First-principles data

| Crystal | Symmetry | experimental value | Functional | Result |
|---|---|---|---|---|
| Al1 C2 Ge1 V4(101̄0) surface | P6̄m2 | - | DFT-r2SCAN | surface energy per unit area 2.1 J/m2 |
| CaHfPt2 | P4/mmm | - | DFT-r2SCAN | K0 107 GPa |
| O3 W1 | P2₁/c | O3 W1 (phase not stated): electronic permittivity = 5 (298 K, evaporated film) | DFT-r2SCAN | r2SCAN electronic dielectric constant 5.60 |
| Cl2 Ge1 Y2 | R3̄m | - | DFT-HSE06 | calculated band gap 0.5 eV |